- cubic AlRh (space group Pm3̄m, no. 221), on the lattice of NiAl: DFT-PBE bulk modulus 314 GPa
- monoclinic HfO₉Pb₃Ti₂ (space group Cm, no. 8): MACE-MPA-0+D3(BJ) (machine-learned potential) bulk modulus 99 GPa